## TiO(CH3CH(CH3)O) adsorbed on N/Ti-terminated TiN(100)
optB88-vdW//rev-vdW-DF2 results
remark: the same calculation in rev-vdW-DF2 missed its lab check
formation energy (against Ti(s), CH4(g), H2O(g) and H2(g)): -1.67 eV